PBEsol on rescaled r²SCAN geometries gives an unsupported (111) film with a thickness of 1.07 nm, made of NiAl [Pm3̄m] (13 atomic layers, Al-terminated on both sides, ordered H adlayer of 7.1 atoms/nm² on the top surface) (remark: this method missed its lab check on elements' work functions) a WF (avg. of top and bottom faces) of 4.08 eV.

rev-vdW-DF2 gives I/Al₃Ti(110) adlayer system with atomic I on the Al termination (slab area 1.4 × 10⁻¹⁴ cm² per cell) a work function at an adsorbate density of 0.7 nm⁻² of 4.44 eV, an adsorbate Bader charge, averaged over the adlayer, at 0.7 adsorbates/nm² of -0.71 e, a work function at an adsorbate density of 2.1 nm⁻² of 4.56 eV, an adsorbate Bader charge, averaged over the adlayer, at 2.1 adsorbates/nm² of -0.69 e, a work function at an adsorbate density of 2.9 nm⁻² of 4.62 eV and an adsorbate Bader charge, averaged over the adlayer, at 2.9 adsorbates/nm² of -0.69 e.